Computed values

Hf-Pt-Zn compound HfPt9Zn2 [P4/mmm, No. 123] / HSEsol / density of states within about 0.4 eV of the Fermi level 0.531 states/eV per atom
palladium telluride (Pd20Te7) [R-3, No. 148] / DFT-LDA / density of states within about 0.4 eV of the Fermi level 0.446 states/eV per atom
CoPd4Ni4 [I4/mmm] / LDA (VWN) / density of states within about 0.4 eV of the Fermi level 1.455 states/eV per atom / spin polarisation near the Fermi level -63.29 % / largest spin moment on one atom 2.012 μB
Ti-Ir-Rh compound Ti2Ir13Rh [Amm2, No. 38], far pair / DFT (PBEsol) / density of states within about 0.4 eV of the Fermi level 0.770 states/eV per atom / interaction energy of the pair (negative for attraction) 0.081 eV